Computed values

Ba2ZnCdO2S2 (No. 8) by GGA-PBEsol => energy of mixing from BaCdOS and BaZnOS in the P63mc structure -0.677 meV/atom